Computed values

Ir<sub>5</sub>Co<sub>9</sub> (P3m1, No. 156), Ni<sub>Ir</sub> center (site 5 of 5), 20% Ni-doped / OFR2 / density of states within about 0.4 eV of the Fermi level 1.113 states/eV per atom / spin polarisation near the Fermi level -21.79 % / net spin moment of the cell 17.08 μB / largest spin moment on one atom 1.778 μB
TaNi<sub>6</sub>Ga (P4/mmm, No. 123) / DFT-r2SCAN / density of states within about 0.4 eV of the Fermi level 0.426 states/eV per atom
Ta<sub>2</sub>WMo<sub>3</sub>N<sub>4</sub> (P4mm, No. 99), (110) slab, 4.2 Å thick film / MACE-MPA-0 (machine-learned potential) / surface energy 1.84 J/m²
AuF<sub>2</sub> (Cmce, No. 64), two-dimensional structure, 1 monolayer / DFT (LDA) / work function 6.36 eV
Bi<sub>2</sub>CuO<sub>4</sub> (I4/mmm, No. 139) / BEEF-vdW / density of states within about 0.4 eV of the Fermi level 0.309 states/eV per atom
BaMg<sub>2</sub>O<sub>3</sub> (Immm, No. 71), (100) slab, 8.9 Å thick film / HISS / ionization potential 5.63 eV
PdFe<sub>6</sub> (C2/m, No. 12) / SCAN+rVV10 (remark: doubtful: it includes the strain energy of another functional's geometry) / energy of formation -0.07 eV per atom
Au5Zn4Ge (P4/mmm), (101) surface, 12.5 Å film / HSE12s / work function 4.38 eV